Computed values

GGA-PBEsol gives a zirconium-on-titanium substitution (Zr_{Ti}) (site 2 of 2) in C1 Hf1 N2 Ti2 (No. 44) (site fraction 1/10) a substitution energy E_sub of 0.12 eV.